First-principles data

formula; symmetry; method; strongest IR peak position [cm^-1]; highest infrared intensity among the vibrational modes [km/mol]; combined IR intensity of all vibrational modes [km/mol]; highest polar LO phonon frequency [cm^-1]; expt.
Ca2CuF8; C2/m, monoclinic; r²SCAN and HSE06; 297; 568; 2715; 721; -
C16H8O10V2; I4122; r²SCAN+rVV10 and HSE06; 1532; 3850; 15350; 3788; -
half-Heusler BiNiY; -; r²SCAN; 180; 337; 359; 192; -
KBePO4; Pna21; r²SCAN; 1025; 630; 4896; 1257; -
F4KSc; C2/m, monoclinic; r²SCAN; 486; 375; 2062; 635; -
HoWO4Cl; C2/m; r²SCAN; 788; 1323; 4828; 1009; -
Bi2SSe2; R-3m, rhombohedral; r²SCAN+rVV10 and r²SCAN; 89; 2591; 3285; 249; -
BCrMgO4; Pnma, orthorhombic; r²SCAN+U and HSE06; 991; 1093; 5384; 1160; -
CsO19P5Ti3; Cm, monoclinic; r²SCAN; 1060; 4535; 40541; 1266; -
S3Sc2; P-1, triclinic; r²SCAN; 201; 676; 4208; 406; -
SrSF; Cmce; r²SCAN; 218; 154; 632; 348; -
FeGaMgO4; Imma, orthorhombic; r²SCAN+U and HSE06; 351; 1529; 4887; 700; -
NaO4Re; I4_1/a, tetragonal; r²SCAN; 912; 945; 2091; 968; -
Al10Ba3GeO20; C2/m, monoclinic; r²SCAN; 626; 2505; 23162; 990; -
CdSe; P6_3mc, hexagonal; r²SCAN+rVV10 and r²SCAN; 168; 205; 312; 206; CdSe (phase not stated): zone-centre LO phonon 25.7 meV (mode labelled Gamma15)
AgAsO4Zn; I-4, tetragonal; r²SCAN; 800; 1363; 3291; 865; -